Simulation summary

Q: What does rev-vdW-DF2//r2SCAN+rVV10 give for the reaction N(g) → N(surface) on clean Al(110) surface after uptake of 6.7 N atoms/nm² (0.90 nm² cell) (remark: r2SCAN+rVV10 missed its lab check; a rebuilt layer, which a real surface needn't reach)?
A: The integral reaction energy at this coverage, averaged from zero coverage is -6.94 eV.

Q: What does RPBE//r2SCAN+rVV10 give for the reaction Cl(surface) + 1/2 F2(g) → F(surface) + 1/2 Cl2(g) on Si(100)-(2×1) passivated with one Cl per dimer atom, in which 1.7 Cl/nm² have been swapped for F (1.18 nm² cell) (remark: r2SCAN+rVV10 missed its lab check on metals)?
A: The integral reaction energy at this coverage, averaged from zero coverage is -2.07 eV.

Task: estimate the rev-vdW-DF2//r2SCAN+rVV10 result for the reaction OH(surface) + 1/2 F2(g) → F(surface) + 1/2 O2(g) + 1/2 H2(g) on hydroxylated α-Al$_2$O$_3$(0001) with 15.3 × 10¹⁴ bridging OH cm⁻², after replacing 15.3 × 10¹⁴ OH cm⁻² by F (1.37 nm² cell) (remark: not checked against measurements).
Answer: integral reaction energy at this coverage, averaged from zero coverage -0.72 eV

Q: What does HSE06//r2SCAN+rVV10 give for the reaction HF(g) → HF(surface, split or whole) on initially clean m-HfO$_2$($\bar{1}$11) with an adsorbed HF density of 6.9 × 10¹⁴ cm⁻² (1.31 nm² cell) (remark: not checked against measurements; a rebuilt layer, which a real surface needn't reach)?
A: The integral reaction energy at this coverage, averaged from zero coverage is -1.62 eV and the mean reaction energy between 5.3 nm⁻² and this coverage is -1.42 eV.

Q: What does RPBE//r2SCAN+rVV10 give for the reaction O(surface) + 2 HF(g) → 2 F(surface) + H2O(g) on initially bare α-quartz SiO2(0001), closed by siloxane bridges, after replacing 4.9 O per nm² by 2 F each (1.44 nm² cell) (remark: not checked against measurements; a rebuilt layer, which a real surface needn't reach)?
A: The integral reaction energy at this coverage, averaged from zero coverage is -1.46 eV and the mean reaction energy between 3.5 nm⁻² and this coverage is -1.35 eV.

Q: What does HSE06//r2SCAN+rVV10 give for the reaction NH2(surface) + 1/2 F2(g) → F(surface) + 1/2 N2(g) + H2(g) on AlN(10-10), with one NH2 on each top Al and one H on each top N, after replacing 1.1 NH2 per nm² by F (0.93 nm² cell) (remark: not checked against measurements)?
A: The integral reaction energy at this coverage, averaged from zero coverage is -3.27 eV.

Q: What does r2SCAN+rVV10 give for the reaction H2O(g) → O(surface) + H2(g) on clean Cu(100) surface after uptake of 23.7 O atoms/nm² (1.01 nm² cell) (remark: this method missed its lab check; a rebuilt layer, which a real surface needn't reach; its electronic state is in doubt; r2SCAN+rVV10's magnetism here may be an artefact)?
A: The integral reaction energy at this coverage, averaged from zero coverage is 0.96 eV.

Task: estimate the r2SCAN+rVV10 result for the reaction 2 N(surface) + 3/2 O2(g) → 3 O(surface) + N2(g) on rearranged form of bare β-Si3N4(0001), after replacing 2 N by 3 O at 5.3 places per nm² (1.50 nm² cell) (remark: not checked against measurements; a rebuilt layer, which a real surface needn't reach; its edge-sharing tetrahedra may be unusually reactive; the slab may be too thin).
Answer: integral reaction energy at this coverage, averaged from zero coverage -10.76 eV